NiCuAl3 (space group P-3m1) / EAM (force field) / arithmetic mean of the Voigt and Reuss shear moduli 10.36 GPa / VRH Young's modulus 29.90 GPa / C$_{11}$ 103.9 GPa / C$_{12}$ 98.12 GPa / C$_{13}$ 64.13 GPa / C$_{33}$ 126.6 GPa